1. Mn3B in I-4: r²SCAN magnetic moment per atom 0.00 μB/atom
2. Ga3Ir2RuZr3 in P-62m, no. 189: r²SCAN density of states at the Fermi energy including spin-orbit interaction 0.57 per eV per atom
3. CuTe in P4/nmm: r²SCAN+rVV10 maximum ρλ over the transport axes 21.3 ×10⁻¹⁶ Ω m²
4. Sn4In4Ag in I-42m, no. 121: r²SCAN electric field gradient Vzz at Ag 0.58 ×10²¹ V/m², (Vxx − Vyy)/Vzz at the Ag site 0.00, electric field gradient Vzz at In -3.21 ×10²¹ V/m², (Vxx − Vyy)/Vzz at the In site 0.09, absolute value of eQV_zz/h at the indium nucleus 59.8 MHz, In NQR frequency ν_NQR (highest line) 9.97 MHz
5. KCuFeS2 in I-4m2: r²SCAN S 3p PDOS per atom integrated over occupied states 5.1, centre of gravity of the occupied S 3p states with respect to the top of the valence band -4.53 eV
6. IrMnBaO6 in P312, no. 149: r²SCAN+U E_f -1.80 eV/atom
7. Au2AgMn in Fm-3m, no. 225: r²SCAN absolute local spin moment on Mn including SOC 4.30 μB
8. RuUAsO in P4/nmm, no. 129: HSE computed band gap 0.00 eV
9. SrTa2O11P2 in R-3m, no. 166: r²SCAN shifted to the HSE06 gap refractive index in the long-wavelength limit 1.82, high-frequency dielectric constant 3.31, refractive index at 589 nm 1.86, zero-frequency electronic birefringence Δn(0) 0.005, birefringence Δn at 589 nm 0.015, Abbe number 30
10. AlHf4P in P4/mcc, no. 124: r²SCAN σ_abs/V for a small spherical nanoparticle in water at λ = 400–700 nm 15 μm²/μm³, σ_abs/V for a small spherical nanoparticle in water at λ = 700–1350 nm 4.9 μm²/μm³
11. BaPd2Zn3 in Cmcm: r²SCAN stiffness matrix element C44 32.9 GPa, stiffness matrix element C55 18.7 GPa, stiffness matrix element C66 15.1 GPa
12. Rh4Mn3Ti in P4/mmm, no. 123: r²SCAN ⟨V_Bader⟩(Ti) 8.9 Å3, ⟨V_Bader⟩(Mn) 10.7 Å3, ⟨V_Bader⟩(Rh) 18.2 Å3
13. Rh2Sr3 in Cmmm, no. 65: r²SCAN electric field gradient Vzz at Rh 4.75 ×10²¹ V/m², (Vxx − Vyy)/Vzz at the Rh site 0.04
14. GaInMn4C2 in P-6m2, no. 187: r²SCAN compression modulus 147 GPa
15. AlMo2W in Ama2, no. 40: r²SCAN computed fundamental gap including spin–orbit effects 0.00 eV
16. IrAgTe4 in P2/m, no. 10, Ir-193 Moessbauer spectrometry: r²SCAN+rVV10 isomer shift at Ir nuclei with respect to a metallic Ir absorber -0.72 mm/s
17. C14H14O4 in P21: r²SCAN+rVV10 shifted to the HSE06 gap index of refraction at 589 nm for light polarized 33° from the c-axis 1.63, b-axis refractive index at 589 nm 1.69, index of refraction at 36° to the a-axis for a wavelength of 589 nm 1.79
18. La4Ge3 in I-43d, no. 220: r²SCAN B/G ratio 1.71, longitudinal wave velocity 3.86 km s⁻¹, transverse acoustic velocity 2.21 km s⁻¹, average sound speed v_avg 2.46 km s⁻¹, Debye temp. 237 K, minimum phonon thermal conductivity 0.48 W/mK
19. K3AuI2 in Immm: r²SCAN+rVV10 computed band gap 3.73 eV
20. Na2Fe(SO4)2·2H2O in P21/c: r²SCAN+U shifted to the HSE06 gap refractive index in the long-wavelength limit 1.59, high-frequency dielectric constant 2.54, refractive index at 589 nm 1.61, zero-frequency electronic birefringence Δn(0) 0.029, birefringence Δn at 589 nm 0.029, Abbe number 69
21. BaCuCm2O5 in P4/mbm, no. 127: r²SCAN computed fundamental gap including spin–orbit effects 1.19 eV
22. Sr2Mg3Cu2 in C2/m: r²SCAN compression modulus 35 GPa
23. AuZn6Ga12 in R-3: r²SCAN Ga 4p PDOS per atom integrated over occupied states 2.3, EF-referenced center of mass of the occupied Ga 4p partial DOS -3.93 eV
24. UPdGe in Pnma: r²SCAN magnetic moment per atom 0.00 μB/atom
25. SrLaMg2Rh in P4/mmm: r²SCAN plasma frequency 3.78 eV, Fermi velocity vF (rms) 5.24 ×10⁵ m/s, ρ·λ 18.5 ×10⁻¹⁶ Ω m², minimum plasma energy ħω_p 3.26 eV, maximum plasma frequency 4.65 eV, figure of merit ρλ along the optimal transport axis 12.4 ×10⁻¹⁶ Ω m²
26. La4AsS3 in Pm-3m, no. 221: r²SCAN+rVV10 ⟨V_Bader⟩(La) 22.7 Å3, ⟨V_Bader⟩(As) 33.1 Å3, ⟨V_Bader⟩(S) 28.9 Å3
27. AuCuLi4Sb2 in P-4m2, no. 115: HSE computed band gap 0.31 eV
28. Ir5NiCr6 in Immm, no. 71: r²SCAN nearest-neighbour Cr–Ir distance 2.59 Å, nearest-neighbour Cr–Ni distance 2.63 Å
29. SnIn2La in P4/mmm, no. 123: r²SCAN ⟨V_Bader⟩(La) 23.5 Å3, ⟨V_Bader⟩(In) 27.4 Å3, ⟨V_Bader⟩(Sn) 30.9 Å3
30. half-Heusler BiPtHo: r²SCAN (remark: 4f levels left out) computed fundamental gap including spin–orbit effects 0.00 eV
31. ScRh2Zn in P4/mmm: r²SCAN unscreened Drude plasma frequency ħω_p 5.04 eV, smallest principal Drude plasma energy ħω_p 4.47 eV, lowest plasmon frequency 12.92 eV, solar absorptance αs (opaque) 45 %, visible light transmission (VLT) through a 10 nm film 25 %, width of the energy range where the principal components of Re ε differ in sign 0.00 eV
32. GdNaFr2I6 in Fm-3m, no. 225: r²SCAN + spin-orbit coupling spin magnetization 0.18 T